Computed values

At the r²SCAN level, CaRh2O4 (space group Fd-3m, cubic) shows an ω_max of 624 cm⁻¹, a mean vibrational frequency of 373 cm⁻¹, a Debye characteristic temperature from the first moment of the phonon spectrum of 716 K, a maximum phonon gap of 44 cm⁻¹, an energy of zero-point lattice vibrations of 69.5 meV atom⁻¹ and a specific heat capacity at constant volume cV (T = 298 K) of 0.423 J/g·K.